{"formula": "B19 TiPt", "sg": "#51", "case": "(001) in-plane biaxial strain of -2%", "xc": "HSE", "D(E) averaged from about 0.2 eV below to about 0.2 eV above E_F [states/eV per atom]": 0.656, "average Fermi velocity [10⁵ m/s]": 4.649, "energy relative to the unstrained structure [meV/atom]": 18.13, "average in-plane stress (tensile positive) [GPa]": -9.763}
{"formula": "hexagonal La₂AgCd₃", "sg": "#187", "case": "at 1.5 GPa", "xc": "WC", "D(E) averaged from about 0.2 eV below to about 0.2 eV above E_F [states/eV per atom]": 0.719}
{"formula": "CrB-type SrSi", "sg": "Cmcm", "xc": "MS-B86bl", "D(E) averaged from about 0.2 eV below to about 0.2 eV above E_F [states/eV per atom]": 0.321}
{"formula": "V5Pb", "sg": "Cmmm", "xc": "GGA-PBEsol", "D(E) averaged from about 0.2 eV below to about 0.2 eV above E_F [states/eV per atom]": 0.924, "G_VRH [GPa]": 72.18, "modulus of elasticity (Hill average) [GPa]": 190.1, "Poisson's ratio from the Hill-averaged bulk and shear moduli": 0.317, "longitudinal wave velocity of the polycrystalline aggregate [km/s]": 5.529, "transverse wave speed c_T in a polycrystalline solid [km/s]": 2.864}
{"formula": "tetragonal Ni₂Cu₂Al", "sg": "#139", "case": "(001) in-plane biaxial strain of +2%", "xc": "WC", "D(E) averaged from about 0.2 eV below to about 0.2 eV above E_F [states/eV per atom]": 0.474}
{"formula": "HfZr2Se3Te3", "sg": "P3m1", "xc": "HSE06+D3(BJ)", "D(E) averaged from about 0.2 eV below to about 0.2 eV above E_F [states/eV per atom]": 0.152, "G_VRH [GPa]": 29.88, "modulus of elasticity (Hill average) [GPa]": 71.27, "elastic stiffness c11 [GPa]": 100.1, "elastic stiffness c12 [GPa]": 17.44, "elastic stiffness c13 [GPa]": 14.19}
{"formula": "RuRhAu2", "sg": "I-4m2", "xc": "DFT-LDA", "D(E) averaged from about 0.2 eV below to about 0.2 eV above E_F [states/eV per atom]": 1.439, "average Fermi velocity [10⁵ m/s]": 2.241, "G_VRH [GPa]": 69.66, "modulus of elasticity (Hill average) [GPa]": 191.4, "elastic stiffness c11 [GPa]": 304.0, "elastic stiffness c12 [GPa]": 234.6}
{"formula": "NbTi2Mo5", "sg": "I4/mmm", "xc": "r²SCAN+SOC", "D(E) averaged from about 0.2 eV below to about 0.2 eV above E_F [states/eV per atom]": 1.045}
{"formula": "Nb3Ru4Al", "sg": "I4/mmm", "xc": "HISS", "D(E) averaged from about 0.2 eV below to about 0.2 eV above E_F [states/eV per atom]": 0.352}
{"formula": "In3Te4", "sg": "R-3m", "case": "+0.75% uniaxial strain along [1-100]", "xc": "HISS+SOC", "D(E) averaged from about 0.2 eV below to about 0.2 eV above E_F [states/eV per atom]": 0.172}
{"formula": "trigonal SrLaAu₂P₂", "sg": "#164", "xc": "r²SCAN", "D(E) averaged from about 0.2 eV below to about 0.2 eV above E_F [states/eV per atom]": 0.345}
{"formula": "Ti6In2P", "sg": "P-62m", "xc": "HSE", "D(E) averaged from about 0.2 eV below to about 0.2 eV above E_F [states/eV per atom]": 0.432}
{"formula": "monoclinic Ti₅Te", "sg": "#12", "xc": "GGA-PBEsol", "D(E) averaged from about 0.2 eV below to about 0.2 eV above E_F [states/eV per atom]": 1.187, "G_VRH [GPa]": 53.04, "modulus of elasticity (Hill average) [GPa]": 138.5, "Poisson's ratio from the Hill-averaged bulk and shear moduli": 0.306, "longitudinal wave velocity of the polycrystalline aggregate [km/s]": 5.662, "transverse wave speed c_T in a polycrystalline solid [km/s]": 2.994}
{"formula": "tetragonal Ti₅Ru₄Al", "sg": "#123", "xc": "DFT-LDA", "D(E) averaged from about 0.2 eV below to about 0.2 eV above E_F [states/eV per atom]": 0.515}
{"formula": "cubic YAuAgIn", "sg": "#216", "xc": "r²SCAN-L", "D(E) averaged from about 0.2 eV below to about 0.2 eV above E_F [states/eV per atom]": 0.379, "average Fermi velocity [10⁵ m/s]": 7.429}
{"formula": "Y2CuTe", "sg": "R3m", "case": "on the lattice of Y2PdTe", "xc": "rev-vdW-DF2", "D(E) averaged from about 0.2 eV below to about 0.2 eV above E_F [states/eV per atom]": 0.840, "average Fermi velocity [10⁵ m/s]": 2.699}
{"formula": "trigonal W₂HfSi₂C₅", "sg": "#156", "xc": "r²SCAN", "D(E) averaged from about 0.2 eV below to about 0.2 eV above E_F [states/eV per atom]": 0.498}
{"formula": "Zr3MnO", "sg": "Pm-3m", "case": "-1% uniaxial strain along [110]", "xc": "r²SCAN", "D(E) averaged from about 0.2 eV below to about 0.2 eV above E_F [states/eV per atom]": 0.713, "spin polarization near E_F [%]": -31.56, "maximum local spin moment [Bohr magnetons]": 4.095, "energy relative to the unstrained structure [meV/atom]": 0.836, "σ_uniaxial (tensile > 0) [GPa]": -1.477}
{"formula": "orthorhombic In₃SbS₂", "sg": "#71", "case": "at 0.5 GPa", "xc": "r²SCAN+SOC", "D(E) averaged from about 0.2 eV below to about 0.2 eV above E_F [states/eV per atom]": 0.240}
{"formula": "orthorhombic Ti₂PdSi₂", "sg": "#71", "xc": "GGA-PBEsol", "D(E) averaged from about 0.2 eV below to about 0.2 eV above E_F [states/eV per atom]": 0.732, "G_VRH [GPa]": 93.12, "modulus of elasticity (Hill average) [GPa]": 235.6, "Poisson's ratio from the Hill-averaged bulk and shear moduli": 0.265, "longitudinal wave velocity of the polycrystalline aggregate [km/s]": 7.060, "transverse wave speed c_T in a polycrystalline solid [km/s]": 3.993}
{"formula": "monoclinic Sr₂Ni₂Ru₂Si₃Ge", "sg": "#5", "case": "(001) in-plane biaxial strain of -0.75%", "xc": "r²SCAN", "D(E) averaged from about 0.2 eV below to about 0.2 eV above E_F [states/eV per atom]": 0.345, "energy relative to the unstrained structure [meV/atom]": 1.141, "average in-plane stress (tensile positive) [GPa]": -1.437}
{"formula": "Pt7Ni", "sg": "Fm-3m", "xc": "N12", "D(E) averaged from about 0.2 eV below to about 0.2 eV above E_F [states/eV per atom]": 1.729, "spin polarization near E_F [%]": -24.42, "maximum local spin moment [Bohr magnetons]": 0.804}
{"formula": "MgGa3", "sg": "I4/mmm", "xc": "r²SCAN+D3(BJ)", "D(E) averaged from about 0.2 eV below to about 0.2 eV above E_F [states/eV per atom]": 0.326, "average Fermi velocity [10⁵ m/s]": 13.49}
{"formula": "tetragonal SrPdAuSi₂", "sg": "#119", "case": "ε_[110] = -2.4%, uniaxial", "xc": "vdW-DF2", "D(E) averaged from about 0.2 eV below to about 0.2 eV above E_F [states/eV per atom]": 0.468, "energy relative to the unstrained structure [meV/atom]": 1.931, "σ_uniaxial (tensile > 0) [GPa]": -1.277}
{"formula": "orthorhombic Pb₃Ge₂Sn", "sg": "#44", "xc": "AM05", "D(E) averaged from about 0.2 eV below to about 0.2 eV above E_F [states/eV per atom]": 0.220}
{"formula": "rhombohedral zinc silicon diarsenide", "sg": "#160", "case": "(112̄0) in-plane biaxial strain of -1%", "xc": "SCAN", "D(E) averaged from about 0.2 eV below to about 0.2 eV above E_F [states/eV per atom]": 0.107}
{"formula": "rhombohedral Al₂In₃P₄Sb", "sg": "#160", "xc": "GGA-PBEsol", "D(E) averaged from about 0.2 eV below to about 0.2 eV above E_F [states/eV per atom]": 0.081}
{"formula": "tetragonal ZrV₂N", "sg": "#129", "case": "using the ZrTa₂N cell parameters", "xc": "r²SCAN", "D(E) averaged from about 0.2 eV below to about 0.2 eV above E_F [states/eV per atom]": 0.912}
{"formula": "hexagonal WRu₃Co₂", "sg": "#187", "xc": "DFT-LDA", "D(E) averaged from about 0.2 eV below to about 0.2 eV above E_F [states/eV per atom]": 1.155, "spin polarization near E_F [%]": 0.98, "maximum local spin moment [Bohr magnetons]": 1.035}
{"formula": "PdNi4Zn5", "sg": "P4/mmm", "xc": "GGA-PBEsol", "D(E) averaged from about 0.2 eV below to about 0.2 eV above E_F [states/eV per atom]": 0.356}
{"formula": "TaZnRhAl", "sg": "F-43m", "xc": "GGA-PBEsol", "D(E) averaged from about 0.2 eV below to about 0.2 eV above E_F [states/eV per atom]": 0.575, "average Fermi velocity [10⁵ m/s]": 3.882, "G_VRH [GPa]": 38.93, "modulus of elasticity (Hill average) [GPa]": 109.2, "free-carrier plasma energy averaged over all directions [eV]": 4.312, "directionally averaged resistivity–mean free path product [10⁻¹⁶ Ω m²]": 11.08}
{"formula": "Lu3AlN", "sg": "Pm-3m", "xc": "DFT-LDA", "D(E) averaged from about 0.2 eV below to about 0.2 eV above E_F [states/eV per atom]": 0.348}